Computed values

ab initio molecular dynamics (r2SCAN, at a learned potential's melting point) gives SmAu4Al6 (I4/mmm) (temperature: melting, phases: both) a V_solid at the calculated melting point Tm (ab initio MD) of 19.94 Å3/atom.
DFT-LDA predicts that B2 RuSi has a bulk modulus of 289 GPa.